Simulation summary

According to DD-PBE0 on HSE06 geometries, Pd on Ga's site in zinc-blende GaAs in F-43m (charge 0, spin 3/2, about Td symmetry, nucleus: As with 4 Ga at 2.45 to 2.46 Å, 6.18 Å from the atom with the most spin, mean of 12 alike) (remark: the ground state is unsure; the isotropic part lacks core polarization) has an isotropic ⁷⁵As hyperfine coupling a of 12.3 MHz and an axial ⁷⁵As hyperfine coupling b (A∥ = a + 2b) of 4.09 MHz.